Calculated properties

crystal  symmetry  case  method  remark  result
diamond cubic Si  Fd-3m  interstitial Sc, net spin 0 μB at charge +3 and 1 μB at charge +2  HISS  such barriers missed their lab check, and real ones can be far lower  classical activation energy for hole capture at charge +2, from the CC diagram 0.12 eV; non-radiative hole-capture barrier by Marcus theory, starting from charge state +2 0.13 eV
monoclinic HfO2  P21/c  Au on Hf's site, net spin 1 μB at charge +2 and 0 μB at charge +1  HISS  the host also self-traps holes; such barriers missed their lab check, and real ones can be far lower  classical activation energy for hole capture at charge +1, from the CC diagram 0.06 eV; non-radiative hole-capture barrier by Marcus theory, starting from charge state +1 0.06 eV
4H-carborundum  -  V_Si-V_C associate, on the quasi-cubic site of C and the quasi-cubic site of Si, net spin 1 μB at charge -1 and 0 μB at charge -2, in a metastable form at charge -2  DFT-HSE06  such barriers missed their lab check, and real ones can be far lower  classical activation energy for electron capture at charge -1, from the CC diagram 0.13 eV; nonradiative electron capture barrier in the Marcus approximation, charge state -1 before capture 0.14 eV
α-gallium mononitride  -  Si_N center, net spin 1 μB at charge +2 and 2 μB at charge +1, in a metastable form at charge +1  DD-r²SCAN  it has rearranged away from the named sites; one charge is never the lowest (negative U); the same atoms are lower as another defect; from an extrapolated curve; such barriers missed their lab check, and real ones can be far lower  classical activation energy for electron capture at charge +2, from the CC diagram 0.02 eV
β-trisilicon tetranitride  -  Se_N center, on the N site with 3 Si neighbours at a mean 1.73 Å, net spin 1 μB at charge 0 and 0 μB at charge -1  HISS  one charge is never the lowest (negative U); such barriers missed their lab check, and real ones can be far lower  classical activation energy for electron capture at charge 0, from the CC diagram 0.14 eV; nonradiative electron capture barrier in the Marcus approximation, charge state 0 before capture 0.15 eV; non-radiative hole-capture barrier by Marcus theory, starting from charge state -1 1.45 eV
beta-gallium sesquioxide  #12  Hg_Ga center, on the Ga site with 6 O neighbours at a mean 2.00 Å, net spin 1 μB at charge 0 and 0 μB at charge -1  DD-r²SCAN  the host also self-traps holes; from an extrapolated curve; such barriers missed their lab check, and real ones can be far lower  classical activation energy for hole capture at charge -1, from the CC diagram 0.45 eV